[DFT-r2SCAN] As6 O24 Sr1 Ti4 (#148): average electron effective mass = 9.60 m0
[r2SCAN+rVV10] Ga3AsTe3 (Pmn21): mean atoms-in-molecules (AIM) basin volume for Ga = 17.7 Å^3, mean atoms-in-molecules (AIM) basin volume for As = 29.5 Å^3, mean atoms-in-molecules (AIM) basin volume for Te = 38.9 Å^3